| Compound | Symmetry | Case | Method | Remark | Surface energy [J/m^2] | experimental value |
|---|---|---|---|---|---|---|
| trigonal As1 Ga2 N1 | P3m1 | (112̄0) face, 7.3 Å thick film | DFT-PBE | - | 0.03 | - |
| orthorhombic Ge1 Si1 Ti1 | F222 | (110) face, 8.5 Å thick film | DFT-PBE | - | 1.83 | - |
| tetragonal Au1 Pt1 | P4/mmm | (110) face, 11.9 Å thick film | SevenNet-l3i5 (machine-learned potential) | - | 1.26 | - |
| α-PbO2-type tin dioxide | - | (001) face, 13.1 Å thick film | DFT (r2SCAN) | - | 1.75 | - |
| monoclinic zirconium titanate | C2/m | (100) face, 5.1 Å thick film | rigid-ion Morse (force field) | - | 1.63 | - |
| orthorhombic Co1 Mn1 Ni1 Pt1 | Pmm2 | (110) face, 4.3 Å thick film | SevenNet-0 (machine-learned potential) | - | 1.29 | - |
| monoclinic Ge1 N4 Si2 | P2₁/m | (010) face, 4.5 Å thick film | SevenNet-0 (machine-learned potential) | - | 2.39 | - |
| CdZnSe2 | R3m | (11-20) surface, 8.1 Å film | PET-OMAD-S+D3(BJ) (machine-learned potential) | - | 0.56 | - |
| transjordanite (dinickel phosphide) | - | (101̄0) face, 20.1 Å thick film | PET-OMat-S (machine-learned potential) | - | 1.27 | - |
| hexagonal PrH₃O₃ | - | (0001) face, 3.7 Å thick film | DFT-PBE | - | 0.25 | - |
| trigonal Cd1 Mg1 O4 Zn2 | P3m1 | (112̄0) face, 5.0 Å thick film | PBEsol+D3(BJ) | doubtful: it includes the strain energy of another functional's geometry | 1.41 | - |
| trigonal C1 Hf1 N1 Nb1 | P3m1 | (112̄0) face, 4.6 Å thick film | DFT-PBEsol | - | 3.35 | - |
| monoclinic C2 N3 Ti5 | C2/m | (100) face, 6.7 Å thick film | optB88-vdW | doubtful: it includes the strain energy of another functional's geometry | 2.20 | - |
| hexagonal C2 Mo1 Si1 | P6₃mc | (112̄0) face, 7.8 Å thick film | DFT (r2SCAN) | - | 1.96 | - |
| trigonal C1 Si3 | P3m1 | (112̄0) face, 6.8 Å thick film | DFT-PBE | - | 0.63 | - |
| trigonal Ag1 Al1 | P3̄m1 | (101̄0) face, 10.3 Å thick film | DFT-PBE | - | 0.73 | - |
| c-boron arsenide | - | (110) face, 15.2 Å thick film | DFT-PBE | - | 1.44 | - |
| orthorhombic Ta1 W2 | Fmmm | (001) face, 20.3 Å thick film | PW91 | doubtful: it includes the strain energy of another functional's geometry | 3.07 | - |
| Zr2Ir | I4/mcm | (101) surface, 4.3 Å film | PET-OMAD-S (machine-learned potential) | - | 1.77 | - |
| monoclinic Al3 In1 P2 Sb2 | Cm | (010) face, 10.6 Å thick film | PET-OMat-S+D3(BJ) (machine-learned potential) | - | 0.79 | - |
| trigonal Hg1 Se2 Zn1 | P3m1 | (112̄0) face, 6.2 Å thick film | DFT-PBE | doubtful: it includes the strain energy of another functional's geometry | 0.19 | - |
| WMo | Imma | (010) surface, 4.4 Å film | DFT (r2SCAN) | - | 3.15 | - |
| zinc-blende gallium phosphide | F4̄3m | (110) face, 3.9 Å thick film | DFT (LDA) | - | 0.81 | surface energy = 0.94 J/m² ((110) face, fracture energy, fracture experiments) |
| trigonal Hg1 Se1 Te1 Zn1 | P3m1 | (112̄0) face, 4.3 Å thick film | PET-OMAD-S (machine-learned potential) | - | 0.12 | - |